First-principles data

According to DFT (PBEsol), the Mo impurity on the (111) surface of Rh [Fm-3m, No. 225] (vicinal (332) face without reconstruction, 12.3 Å terraces separated by close-packed B ledges (triangular microfacets), one Mo solute per 8.0 Å of ledge, incorporated in place of an edge Rh atom) has a Mo magnetic moment of 0.0 Bohr magnetons.